An O atom (bonded to 3 Si at 1.82 to 1.90 Å; 2.6 Å from the defect's centre; 0.4 Å into the 4H-SiC from the interface at the C face (000-1) of 4H-SiC) at a Si vacancy (charge +2; 1.4 Å into the 4H-SiC from the interface at the C face (000-1) of 4H-SiC) in a stack of SiO₂/4H-SiC structure with polar interfaces was studied in HSE06 hybrid DFT (remark: one small model of the interface; atoms move off their sites), where its ground-state IAO charge of O equals -0.80 e.
Within HSE06 on HSE06+D3(BJ) geometries, an O atom (bonded to 3 Hf at 1.98 to 2.20 Å; 2.4 Å from the defect's centre; 2.6 Å into the amorphous HfO2 from the interface) at an O dangling bond (backed by three Hf) (charge -1; 1.5 Å into the amorphous HfO2 from the interface) in a stack of a-HfO₂/ML-MoS₂ (remark: one small model of the interface) is found to have a ground-state IAO charge of O of -0.76 e.
Within HSE06 hybrid DFT, an added O atom (bonded to 1 H at 0.96 Å and 1 Si at 1.63 Å with an angle of 115°; 4.0 Å into the amorphous Si4O5N2 from the interface) at a Si dangling bond (backed by two N and one O) with added OH (charge 0; 4.2 Å into the amorphous Si4O5N2 from the interface) in a stack of (001)Si/Si₄O₅N₂ structure (remark: one small model of the interface) is found to have a ground-state IAO charge of O of -0.85 e.
Within HSE06 hybrid DFT, an added O atom (bonded to 1 H at 0.97 Å, 1 Al at 1.83 Å and 1 As at 2.00 Å; 0.2 Å into the In0.5Ga0.5As from the interface) at an As dangling bond (backed by one Al, one Ga and one In) with added OH (charge 0; 0.6 Å into the In0.5Ga0.5As from the interface) in a stack of Al₂O₃ on arsenic-terminated (001) In₀.₅Ga₀.₅As (remark: one small model of the interface; the alloy is an ordered stand-in) is found to have a ground-state IAO charge of O of -0.70 e.